First-principles data

PBEsol predicts that BaBeSbH (P3m1) has a static dielectric constant of 14.4.
r2SCAN predicts that Fr2PdH6 (francium palladium hydride) (Fm-3m) has a static dielectric constant of 5.7.
PBEsol predicts that Zn5STe4 (Imm2) (remark: doubtful) has a static dielectric constant of 11.5.
r2SCAN predicts that BeCdSe2 (beryllium cadmium selenide) (Cm) (at p = 1.5 GPa) has a static dielectric constant of 9.3.